trigonal Hf2TaS4Se2 (P-3m1, no. 164), Bi_S (site 2 of 2), sublattice concentration 1/16
functional: optB86b-vdW
N(E) within ~0.4 eV of EF: 0.325 states/eV per atom